Within r2SCAN meta-GGA, trigonal La₃Al₃Ga₂SnO₁₄ in #150 is found to have a hole conductivity effective mass (directional harmonic mean) of 3.086 m_e and a mixing energy relative to La₃Ga₅SnO₁₄ and La₃Al₅SnO₁₄ in the P321 structure of 7.455 meV per atom.
Within SOGGA, Mo2Sb3 in C2/m is found to have a DOS near E_F (about ±0.4 eV) of 0.480 states/eV per atom.